{"formula": "adsorbate-free Cu (111) facet", "case": "Si atom (in BrH2Si; bonded to 2 H and Br, and to 3 Cu of the surface) of reacted SiH2Br2 (split into BrH2Si (on Cu) and Br (on Cu)), adsorbate coverage of 1.14 per nm²", "xc": "r2SCAN+rVV10", "remark": "other products may be lower", "smallest bonded Si–H distance [Å]": 1.48, "length of the longest silicon–hydrogen bond [Å]": 1.57, "d(Si–Br) [Å]": 2.32, "shortest adsorbate–surface Si–Cu distance [Å]": 2.31, "maximum bond length r_max(Si–Cu_surf) [Å]": 2.51, "vertical offset Δz from the highest non-H atom of the pre-adsorption surface [Å]": 1.9}
{"formula": "hydroxylated (-111) face of monoclinic-phase ZrO2 bearing 4.5 bridging OH groups per square nanometer", "case": "Si atom (bonded to 3 H and N; one of 2 alike) of intact adsorbed trisilylamine, adsorbate coverage of 0.75 per nm²", "xc": "r2SCAN+rVV10", "smallest bonded Si–H distance [Å]": 1.48, "length of the longest silicon–hydrogen bond [Å]": 1.49, "d(Si–N) [Å]": 1.75, "vertical offset Δz from the highest non-H atom of the pre-adsorption surface [Å]": 1.7}
{"formula": "adsorbate-free Co (0001) facet", "case": "Si atom (in SiH3; bonded to 3 H, and to 3 Co of the surface) of the adsorbed product of the step SiH3(NiPr2) → SiH3* + NiPr2*, adsorbate coverage of 1.19 per nm²", "xc": "r2SCAN+rVV10", "remark": "the product may have lower forms", "smallest bonded Si–H distance [Å]": 1.49, "length of the longest silicon–hydrogen bond [Å]": 1.67, "shortest adsorbate–surface Si–Co distance [Å]": 2.23, "maximum bond length r_max(Si–Co_surf) [Å]": 2.27, "vertical offset Δz from the highest non-H atom of the pre-adsorption surface [Å]": 1.8}
{"formula": "amorphous HfO2 bearing 6.7 OH groups per square nanometer", "case": "Si atom (in SiH3; bonded to 3 H, and to O of the surface) of reacted SiH3Cl (split into SiH3 (on O) and Cl (on Hf)), adsorbate coverage of 0.84 per nm²", "xc": "r2SCAN+rVV10", "remark": "one small patch, and a learned potential made the glass; other products may be lower", "smallest bonded Si–H distance [Å]": 1.48, "length of the longest silicon–hydrogen bond [Å]": 1.49, "Si–O(surf) bond length [Å]": 1.65, "vertical offset Δz from the highest non-H atom of the pre-adsorption surface [Å]": 1.6}
{"formula": "clean, dimerized Si0.5Ge0.5(100) with p(2x2) dimer buckling", "case": "Si atom (in H6NSi2; bonded to 3 H and N; one of 2 alike) of reacted trisilylamine (split into SiH3 (on Ge) and H6NSi2 (on Si)), adsorbate coverage of 0.82 per nm²", "xc": "r2SCAN+rVV10", "remark": "one random arrangement of the alloy; other products may be lower", "smallest bonded Si–H distance [Å]": 1.48, "length of the longest silicon–hydrogen bond [Å]": 1.49, "d(Si–N) [Å]": 1.74, "vertical offset Δz from the highest non-H atom of the pre-adsorption surface [Å]": 1.8}
{"formula": "clean GaAs(110)", "case": "Si atom (in SiH3; bonded to 3 H, and to As of the surface) of the adsorbed product of the step SiH3(NiPr2) → SiH3* + NiPr2*, adsorbate coverage of 0.74 per nm²", "xc": "r2SCAN+rVV10", "remark": "the product may have lower forms", "smallest bonded Si–H distance [Å]": 1.48, "length of the longest silicon–hydrogen bond [Å]": 1.49, "Si–As(surf) bond length [Å]": 2.35, "vertical offset Δz from the highest non-H atom of the pre-adsorption surface [Å]": 1.3}